DFT results

interstitial O near the interface of amorphous Al2O3 on amorphous InGa3Zn2O8, 0.2 Å into the amorphous InGa3Zn2O8 from interface 1, bonded to 1 O at charge +2, bonded to 2 Ga + 2 Zn at charge -2
functional: HSE06
remark: one site in one model; its depth differs with its charge; this method missed its lab check
isotropic 17O hyperfine parameter at the most spin-polarized atom in charge state -1: -82.3 MHz

V_O + Cl near the interface of o-HfO$_{2}$(100) on amorphous SiO$_{2}$, in o-HfO$_{2}$, 0.3 Å away from interface 1
functional: HSE06
remark: one site in one model; this method missed its lab check
isotropic 17O hyperfine parameter at the most spin-polarized atom in charge state +2: -125.2 MHz

Si dangling bond (backed by two C and one N) with an added O near the nitrided SiO$_{2}$/4H-SiC(11-20) interface, 0.7 Å from interface 2, 4H-SiC side
functional: HSE06
remark: one site in one model; this method missed its lab check
isotropic 17O hyperfine parameter at the most spin-polarized atom in charge state 0: -34.9 MHz

interstitial-type O defect near the boundary of non-crystalline HfO$_{2}$ on non-crystalline In$_{2}$O$_{3}$, at a depth of 5.0 Å in amorphous In$_{2}$O$_{3}$ from interface 2, bonded to 2 In + 1 O for q = +2 and to 3 In for q = -2
functional: HSE06
remark: one site in one model; this method missed its lab check
isotropic 17O hyperfine parameter at the most spin-polarized atom in charge state -1: -45.5 MHz